| crystal | symmetry | system | theory | remark | result |
|---|---|---|---|---|---|
| orthorhombic YRhPt intermetallic | Imma | neutral Vac<sub>Y</sub> defect, 36-atom cell | PBEsol | doubtful: it relaxed to a cell whose proportions differ from the given one's by over 8% | electronic DOS in a window of about ±0.4 eV centered on the Fermi energy 0.733 states/eV per atom |
| trigonal Cs<sub>2</sub>KI<sub>3</sub> (cesium potassium iodide) | P-3m1 | (11-20) slab, 10.5 Å film | HSE06 | - | electron affinity χ 1.47 eV |
| monoclinic AuCuIn<sub>2</sub>Te<sub>4</sub> (gold copper indium telluride) | C2 | - | r2SCAN | - | unit-cell parameter a 8.953 Å; unit-cell edge length b 12.68 Å; c 6.330 Å; crystallographic density D<sub>x</sub> 6.540 g/cc; average nearest-neighbor distance 2.665 Å; avg. distance from In to its 4 NNs 2.830 Å |
| HfGaS | P4/nmm | neutral S vacancy, 48-atom cell, from the pure elements | PET-OMat-S (machine-learned potential) | - | formation energy 3.83 eV |